DFT results

When ordered Rb₂S₀.₅Se₀.₅ in R3̄m, #166 is calculated with DFT (PBEsol) (remark: without LO-TO splitting), the highest zone-center phonon is 161 cm⁻¹.
We ran MACE-MPA-0 (machine-learned potential) on caesium hexachloroosmate in Fm3̄m, #225 (remark: without LO-TO splitting) and found that its highest zone-center phonon is 313 cm⁻¹.
When ordered Cd₀.₂Hg₀.₈Se₀.₈Te₀.₂ in I4̄m2, #119 is calculated with Stillinger-Weber (force field) (remark: without LO-TO splitting), the highest zone-center phonon is 240 cm⁻¹.
When Ti₂PtAl₃ in P6₃/mmc, #194 is calculated with EAM (force field) (remark: doubtful: it relaxed to a cell whose proportions differ from the given one's by over 8%; without LO-TO splitting), the highest zone-center phonon is 422 cm⁻¹.
We ran DFT (PBEsol) on LaAuS2 in Pmma (remark: without LO-TO splitting) and found that its highest zone-center phonon is 339 cm⁻¹.
We ran PET-OMat-S (machine-learned potential) on Ti₄Co₅Cu in P4/mmm, #123 (remark: without LO-TO splitting) and found that its highest zone-center phonon is 315 cm⁻¹.
We ran PET-OMat-S+D3(BJ) (machine-learned potential) on HgZn₂S₃ in P3m1, #156 (remark: without LO-TO splitting) and found that its highest zone-center phonon is 338 cm⁻¹.
When Y₃Si in Pnma, #62 is calculated with DFT (PBEsol) (remark: without LO-TO splitting), the highest zone-center phonon is 284 cm⁻¹.
When La₃Cu₂Sn₂ in Immm, #71 is calculated with MACE-MPA-0 (machine-learned potential) (remark: without LO-TO splitting), the highest zone-center phonon is 196 cm⁻¹.
When Nb₂Mo₃ in P4/mmm, #123 is calculated with DFT (PBEsol) (remark: without LO-TO splitting), the highest zone-center phonon is 263 cm⁻¹.
When Ni₄InSb in Cmcm, #63 is calculated with MACE-MPA-0 (machine-learned potential) (remark: without LO-TO splitting), the highest zone-center phonon is 236 cm⁻¹.
When Ca₄YSe₅ in I4/m, #87 is calculated with DFT (PBEsol) (remark: without LO-TO splitting), the highest zone-center phonon is 212 cm⁻¹.
When CsSrBiBr₆ in P312, #149 is calculated with DFT (PBEsol) (remark: without LO-TO splitting), the highest zone-center phonon is 160 cm⁻¹.
We ran DFT (r2SCAN) on CaCuBi in Pnma, #62 (remark: doubtful: it relaxed to a cell whose proportions differ from the given one's by over 8%; without LO-TO splitting) and found that its highest zone-center phonon is 207 cm⁻¹.
We ran EAM (force field) on Co₂PdNi₂ in I4/mmm, #139 (remark: without LO-TO splitting) and found that its highest zone-center phonon is 294 cm⁻¹.
When La2Pt6Zn in P-3m1 is calculated with PET-MAD-S 1.6 (machine-learned potential) (remark: without LO-TO splitting), the highest zone-center phonon is 247 cm⁻¹.
We ran DFT (PBEsol) on TlMnVCl₆ in P312, #149 (remark: without LO-TO splitting) and found that its highest zone-center phonon is 306 cm⁻¹.
When RbAuSeS₂ in C2/c, #15 is calculated with DFT (PBEsol) (remark: without LO-TO splitting), the highest zone-center phonon is 354 cm⁻¹.
When Ti₄AgZn in P4/mmm, #123 is calculated with SevenNet-l3i5 (machine-learned potential) (remark: without LO-TO splitting), the highest zone-center phonon is 266 cm⁻¹.
When BeTl₂GeTe₄ in I4̄2m, #121 is calculated with PET-OMat-S (machine-learned potential) (remark: without LO-TO splitting), the highest zone-center phonon is 412 cm⁻¹.
When RhPd8 in I4/mmm is calculated with PET-OMat-S (machine-learned potential) (remark: without LO-TO splitting), the highest zone-center phonon is 186 cm⁻¹.
When V₃Cu₂ in I4/mmm, #139 is calculated with DFT (PBEsol) (remark: without LO-TO splitting), the highest zone-center phonon is 319 cm⁻¹.
When ordered Hg₀.₅Zn₀.₅S₀.₇₅Se₀.₂₅ in Cm, #8 is calculated with SevenNet-0 (machine-learned potential) (remark: without LO-TO splitting), the highest zone-center phonon is 272 cm⁻¹.
When Sc₃BiTe₂ in Immm, #71 is calculated with PET-OMat-S (machine-learned potential) (remark: without LO-TO splitting), the highest zone-center phonon is 201 cm⁻¹.